Calculations on the (110) surface plane of Ti4NiZn (P4/mmm) (6.3 Å slab) with DFT (PBEsol) yield a surface energy σ of 2.14 J/m^2.

Calculations on the (111) surface plane of RhSn2 (Fm-3m) (10.9 Å slab) with DFT (PBEsol) yield a surface energy σ of 0.86 J/m^2.

Calculations on the (010) surface plane of Sr2CdSb2 (Cmc2_1) (8.8 Å slab) with HSE12 (remark: doubtful: it includes the strain energy of another functional's geometry) yield a surface energy σ of 0.57 J/m^2.

With BLYP, we obtain for the (11-20) surface plane of ScNbC2 (P6_3/mmc) (8.0 Å slab) (remark: doubtful: it includes the strain energy of another functional's geometry) a surface energy σ of 2.43 J/m^2.

Calculations on the (001) surface plane of AgBO2 (C2/c) (5.7 Å slab) with r2SCAN+rVV10 (remark: doubtful: it includes the strain energy of another functional's geometry) yield a surface energy σ of 0.82 J/m^2.

Calculations on the (100) surface plane of Ni8Cu3 (C2/m) (11.3 Å slab) with DFT (PBEsol) yield a surface energy σ of 2.70 J/m^2.

Calculations on the (11-20) surface plane of Ti2RhNiSb2 (R3m) (6.3 Å slab) with DFT-LDA (remark: doubtful: it includes the strain energy of another functional's geometry) yield a surface energy σ of 1.71 J/m^2.

Calculations on the (100) surface plane of Ru2Rh3Pt4 (C2/m) (16.4 Å slab) with DFT (PBEsol) yield a surface energy σ of 3.12 J/m^2.

Calculations on the (10-10) surface of MgLa3Zn4 (R-3m) (4.4 Å film) with HSE06 hybrid DFT (remark: doubtful: it includes the strain energy of another functional's geometry) yield a surface energy σ of 0.94 J/m^2.

With PET-MAD-S 1.6 (machine-learned potential), we obtain for the (311) surface plane of L12 VRh3 (6.8 Å slab) a surface energy σ of 2.83 J/m^2.

Calculations on the (110) surface of Y4ZnAl3 (P4/mmm) (10.0 Å film) with DFT-LDA (remark: doubtful: it includes the strain energy of another functional's geometry) yield a surface energy σ of 1.39 J/m^2.

Calculations on the (010) surface plane of Cd3S2Se (Fdd2) (12.5 Å slab) with SevenNet-l3i5 (machine-learned potential) yield a surface energy σ of 0.30 J/m^2.